With DD-PBE0 on HSE06 geometries, we obtain for a pair made of a Be interstitial and Fe substituting for Ga (Be_{i}–Fe_{Ga}) in hexagonal gallium(III) nitride (charge +1, spin 2, about Cs symmetry, nucleus: Ga with 4 N at 1.92 to 1.96 Å, 2.98 Å from the atom with the most spin, mean of 2 alike) a ⁶⁹Ga quadrupolar coupling constant C_Q of 6.25 MHz and a site spin magnetisation (Voronoi-cell integration) of 0.010 electrons.